First-principles data

We ran PET-MAD-S 1.6+D3(BJ) (machine-learned potential) on Ga7AlAs7Bi in #160 and found that its heat of formation is -0.38 eV per atom.
We ran vdW-DF-cx on W2TiMoS8 in #156 (remark: doubtful: it includes the strain energy of another functional's geometry) and found that its heat of formation is -1.08 eV per atom.
We ran HSE06 on Zn4BiTeSBr in #119 and found that its heat of formation is -0.28 eV per atom.
We ran HSE06 on Cu5SnSi in P4/mmm and found that its heat of formation is 0.00 eV per atom.
When Mg2AuSn in #123 is calculated with GGA-PBEsol, the heat of formation is -0.39 eV per atom.
We ran LDA on NaCaSeCl in R3m and found that its heat of formation is -1.93 eV per atom.
When Al4Se3STe2 in C2 is calculated with PET-MAD-S 1.6 (machine-learned potential), the heat of formation is -0.74 eV per atom.
We ran r²SCAN on SrCaAlNbO6 in #216 and found that its heat of formation is -3.26 eV per atom.
We ran MS0 on MgAuIn in #216 and found that its heat of formation is -0.53 eV per atom.
When InGaAl3P5 in #44 is calculated with rVV10 (remark: doubtful: it includes the strain energy of another functional's geometry), the heat of formation is -0.51 eV per atom.
We ran WC on WCu in #59 (remark: doubtful: it includes the strain energy of another functional's geometry) and found that its heat of formation is 0.32 eV per atom.
We ran TM on Zr2PdN in #166 and found that its heat of formation is -1.10 eV per atom.
We ran RPA@r2SCAN on MgCd3O4 in #47 and found that its heat of formation is -1.66 eV per atom.
When RbBiTe2 in #166 is calculated with PET-OMat-S (machine-learned potential), the heat of formation is -0.62 eV per atom.
We ran revTPSS on ZrRuSn in #189 (remark: doubtful: it includes the strain energy of another functional's geometry) and found that its heat of formation is -0.63 eV per atom.
We ran PET-OMat-S (machine-learned potential) on TaNiB in #63 and found that its heat of formation is -0.59 eV per atom.
We ran r²SCAN on SnSi2Ge in Imm2 and found that its heat of formation is 0.13 eV per atom.
When Mg8SeSTe6 in #6 is calculated with r²SCAN, the heat of formation is -1.18 eV per atom.
We ran r2SCAN+SOC on Pb2SSe in #12 (remark: doubtful: it includes the strain energy of another functional's geometry) and found that its heat of formation is -0.56 eV per atom.
When K2LiSb in #160 is calculated with GGA-PBEsol, the heat of formation is -0.44 eV per atom.
When Mg3HfZr2N6 in C2/m is calculated with r²SCAN, the heat of formation is -1.62 eV per atom.
When GeMoCSn in #115 is calculated with r²SCAN, the heat of formation is 0.68 eV per atom.
We ran RPA@r2SCAN on Cr2GaB in #194 and found that its heat of formation is -0.12 eV per atom.
We ran rev-vdW-DF2 on TiRu2In in #225 and found that its heat of formation is -0.31 eV per atom.